Task: estimate the PBEsol on r2SCAN+rVV10 geometries result for MgO:Be (rock salt, 4 Be_Mg in 16 f.u.) (lowest arrangement found, stress-free, space group Pmn21, pseudocubic axes a ≤ b ≤ c) (remark: not checked against measurements).
Answer: mean Z*_aa(Be) 1.76 e, bb component of the Born effective charge tensor averaged over Be sites 1.76 e, mean Z*_cc(Be) 1.77 e, mean Z*_aa(Mg) 1.97 e, bb component of the Born effective charge tensor averaged over Mg sites 1.97 e and mean Z*_cc(Mg) 1.97 e